First-principles data

Crystal & Case & Theory & Remark & Result \\
\hline
Ru(Me-amd)2(CO)2 adsorbed on Ru(0001) precovered with 23.9 B per nm² & 1.59 nm² cell, Me-amd: N,N'-dimethylacetamidinate & optB88-vdW//rev-vdW-DF2 & the same calculation in rev-vdW-DF2 missed its lab check on clean surfaces; the surface itself rearranges; the search may have missed a lower arrangement of the layer & ΔE$_{ads}$ (negative for stable adsorption) -2.93 eV \\
pyridine adsorbed on bare monoclinic ZrO2(001) & coverage 0.93 per nm², intact & ωB97M-V//r2SCAN+rVV10 & the surface is metastable, as it has a lower form; a bond of the surface opens & binding energy to the surface (negative if bound) -2.12 eV \\
Ir(acac)(CO)2 adsorbed on Ir(211) precovered with 6.6 CH3 per nm² & 1.82 nm² cell, acac: acetylacetonate & optB88-vdW//rev-vdW-DF2 & the same calculation in rev-vdW-DF2 missed its lab check on clean surfaces & ΔE$_{ads}$ (negative for stable adsorption) -1.46 eV; weakening of adsorption relative to the clean surface (positive if weaker) 2.79 eV \\
AlEt3 adsorbed on bare bixbyite In2O3(111) & coverage 0.56 × 10¹⁴ cm⁻², molecular state & HSE06-D3//r2SCAN+rVV10 & not checked against measurements; counts from the monomer, though the vapour can be largely dimers; at best metastable, as a reacted form is lower in r2SCAN+rVV10 & binding energy to the surface (negative if bound) -2.70 eV \\
AlCl2F on Al-terminated NiAl(100) & - & r2SCAN+rVV10//rev-vdW-DF2 & the same calculation in rev-vdW-DF2 missed its lab check & ΔE$_{ads}$ (negative for stable adsorption) -2.99 eV; formation energy taking Al(s), HCl(g), HF(g) and H$_{2}$(g) as the reference states -6.35 eV \\
MoH2(EtCp)2 adsorbed on Mo(110) precovered with 9.1 CO per nm² & 1.75 nm² cell & r2SCAN+rVV10//rev-vdW-DF2 & the same calculation in rev-vdW-DF2 missed its lab check on clean surfaces; an adsorbate's ring lies on the surface, and has nearly left its metal; an adsorbed state may be short-lived & ΔE$_{ads}$ (negative for stable adsorption) -3.71 eV \\
H$_{2}$O$_{2}$ adsorbate on a bare m-HfO$_{2}$(001) slab & coverage 0.95 × 10¹⁴ cm⁻², molecular state & ωB97M-V//r2SCAN+rVV10 & the surface is metastable, as it has a lower form; at best metastable, as a reacted form is lower in r2SCAN+rVV10; a bond of the surface opens & binding energy to the surface (negative if bound) -1.69 eV \\
AlH2(Me-amd) adsorbed on Al-terminated Ni2Al3(10-11) & Me-amd: N,N'-dimethylacetamidinate & r2SCAN+rVV10//rev-vdW-DF2 & the same calculation in rev-vdW-DF2 missed its lab check & ΔE$_{ads}$ (negative for stable adsorption) -3.15 eV; formation energy taking Al(s), CH$_{4}$(g), NH$_{3}$(g) and H$_{2}$(g) as the reference states 1.60 eV \\
SiH$_{3}$N(CH$_{3}$)$_{2}$ on Si-terminated NiSi$_{2}$(111) with 8.7 Cl atoms per nm² preadsorbed & slab area 1.15 × 10⁻¹⁴ cm² per cell & rev-vdW-DF2 & this method missed its lab check on clean surfaces; the surface itself rearranges & ΔE$_{ads}$ (negative for stable adsorption) -0.39 eV \\
AsH$_{3}$ on a free-standing WSe$_{2}$ monolayer & coverage 0.66 × 10¹⁴ cm⁻², molecular state & rev-vdW-DF2//r2SCAN+rVV10 & not checked against measurements & binding energy to the surface (negative if bound) -0.18 eV \\
Si$_{3}$H$_{8}$ on silicon-terminated CoSi$_{2}$(111) with a pre-existing acetylacetonate (acac) coverage of 3.4 per nm² & 1.49 nm² cell, acac: acetylacetonate & RPBE//rev-vdW-DF2 & the same calculation in rev-vdW-DF2 missed its lab check on clean surfaces; the layer has a lower arrangement that the search missed & ΔE$_{ads}$ (negative for stable adsorption) 0.22 eV \\
SiMe3Cl adsorbed on AlN(0001), with OH on three in four of the top Al atoms and H2O on the rest & coverage 1.00 per nm², intact & rev-vdW-DF2//r2SCAN+rVV10 & not checked against measurements; the slab has an unscreened polarization field; the surface is metastable, as it has a lower form & binding energy to the surface (negative if bound) -0.40 eV \\